crystal; symmetry; theory; formation energy referenced to the Fd-3m phases of SiO2 and GeO2 [meV per atom]
SiGeO4; F-43m, No. 216; DFT (PBEsol); 3.781